DFT results

At the r²SCAN level, Li4SeO5 [No. 15] shows a lattice constant a of 8.660 Å, a lattice constant b of 5.731 Å and a lattice constant c of 7.784 Å.

According to PBEsol+DMFT, CoCrP2 [No. 11] has a largest lasting moment of a d shell in the paramagnet of 0.332 μB, a largest instantaneous moment of a d shell of 1.901 μB and a mass enhancement of the quasiparticles of 1.331.

At the PBEsol level, Sr2AlGaP4O16 [No. 12] shows a density of states within about 0.4 eV of the Fermi level of 0.613 states/eV per atom and an energy of mixing from SrGaP2O8 and SrAlP2O8 in the C2/m structure of 1.424 meV/atom.

At the HSE06 level, silicon incorporated on the phosphorus sublattice (site 3 of 4) in In5Ga2P4As3 [No. 8] (1 in 12) shows a calculated widest gap near the Fermi level of 0.472 eV and a calculated gap between filled and empty levels of 0.000 eV.

At the PBEsol level, ScGaAlInN4 [No. 6] shows a calculated widest gap near the Fermi level of 1.807 eV and a calculated gap between filled and empty levels of 1.807 eV.

According to HISS, tin incorporated on the antimony sublattice in BiSbAs2 [No. 160] (1 in 7) has a density of states within about 0.4 eV of the Fermi level of 0.122 states/eV per atom.

According to optPBE-vdW, a neutral Se vacancy in Sc3SeS2 [Immm] (30-atom cell) has a density of states within about 0.4 eV of the Fermi level of 0.606 states/eV per atom.

At the r²SCAN+rVV10 level, tungsten incorporated on the molybdenum sublattice in V5MoFe2 [No. 139] (1 in 4) shows a density of states within about 0.4 eV of the Fermi level of 0.650 states/eV per atom.

According to vdW-DF2, AgMnTiS4 [No. 74] has a density of states within about 0.4 eV of the Fermi level of 0.580 states/eV per atom and a largest spin moment on one atom of 2.700 μB.

According to r²SCAN+rVV10, the (10-10) surface of Cd3S2Te [P63mc] (11.1 Å film) has an electron affinity of 4.26 eV.

At the r²SCAN-L level, bismuth incorporated on the titanium sublattice in alpha-TiAu (1 in 16) shows a density of states within about 0.4 eV of the Fermi level of 0.597 states/eV per atom.

According to PET-OMat-S (machine-learned potential), a neutral magnesium antisite on the selenium site (site 2 of 2) in MgZn5Se2Te4 [No. 156] (36-atom cell, from the pure elements) has a formation energy of 3.58 eV.

At the N12-SX level, Cs2CeCl6 [No. 164] shows a calculated smallest direct gap of 3.979 eV.

According to HISS, Sn2Te5 [No. 12] has a calculated smallest direct gap of 1.308 eV and a hole mass (harmonic mean over directions) of 0.182 m_e.

According to r²SCAN+rVV10, silicon incorporated on the bismuth sublattice (site 3 of 3) in Bi3InS6 [No. 8] (1 in 9) (remark: doubtful) has a net spin moment of the cell of 0.260 μB and a largest spin moment on one atom of 0.041 μB.

According to r²SCAN, a neutral gallium vacancy in ordered BaGa0.5Al0.5 [No. 160] (28-atom cell, from the pure elements) has a formation energy of 2.35 eV.

At the PBEsol+D3(BJ) level, ordered CaMg0.5Zn1.5 [No. 166] shows a density of states within about 0.4 eV of the Fermi level of 0.595 states/eV per atom.

According to PBEsol, neutral interstitial copper in Zr6CoCl15 [No. 229] (44-atom cell) (remark: doubtful) has a net spin moment of the cell of 0.352 μB and a largest spin moment on one atom of 0.143 μB.

According to optPBE-vdW, Ni2Cu2Al3 [I4mm] has a calculated band gap of 0.00 eV.

At the GAM level, RbKGe2H6 [No. 6] shows a calculated band gap of 2.31 eV.

At the r²SCAN level, vanadium incorporated on the tungsten sublattice in RbWCl6 [No. 166] (1 in 4) shows a lattice constant a of 9.521 Å, a lattice constant c of 8.634 Å, a mean distance from the doped site to its 6 nearest neighbours of 2.321 Å and a change in volume per atom of -0.256 %.

At the SOGGA level, a Sc4Rh2AuCu(10-10) slab [No. 166] (4.0 Å film) shows a calculated band gap of 0.00 eV.

According to r²SCAN, a BaAu6Ge(10-10) slab [No. 166] (9.8 Å film) has a mean distance to the nearest neighbour of 2.674 Å, a distance between the film's outermost nuclei of 8.396 Å and a shortest distance between two atoms of 2.480 Å.

At the r²SCAN level, antimony incorporated on the selenium sublattice (next to 3 Mg and 1 Zn) in Mg2CdZn2Se5 [No. 44] (5% Sb) shows a lattice constant a of 4.111 Å, a lattice constant b of 20.87 Å, a lattice constant c of 5.978 Å, a mean distance from the doped site to its 4 nearest neighbours of 2.734 Å and a change in volume per atom of 1.428 %.

According to PBEsol, a Mg4ZrAg5(110) slab [No. 123] (6.8 Å film) has a surface energy of 1.09 J/m².

At the BEEF-vdW level, the (100) surface of Rb2CdCl2Br2 [I4/mmm] (10.4 Å film) shows a calculated band gap of 2.90 eV.

According to r²SCAN, a neutral Ti-on-Fe antisite (site 2 of 3) in Ti4Fe3Pd [P4/mmm] (32-atom cell) (remark: doubtful) has a largest shift of a host atom of 0.077 Å.

At the PBEsol level, cadmium incorporated on the gallium sublattice in La2Ag3GaAl4 [No. 115] (1 in 4) shows a substitution energy of 0.54 eV.

At the HSE06 level, AgHS [No. 12] shows a calculated widest gap near the Fermi level of 1.676 eV and a calculated gap between filled and empty levels of 1.676 eV.

At the PBEsol level, Nb2V2B3 [No. 12] shows a bulk modulus of 196 GPa.

At the r²SCAN+rVV10 level, Nb2RhCo [P4/mmm] shows a formation energy of -0.19 eV per atom.

According to r²SCAN, Y3Mn2Ge7 [Cmmm] has a formation energy of -0.45 eV per atom.